First-principles data

CoFe₄(101̄0) surface [P3̄m1, no. 164], thickness t = 8.4 Å
functional: DFT (PBEsol)
remark: doubtful
surface energy: 3.3 J/m2

Na3LiWO5 [P-1], (001) surface, 14.1 Å film
functional: r2SCAN+D3(BJ)
surface energy: 0.8 J/m2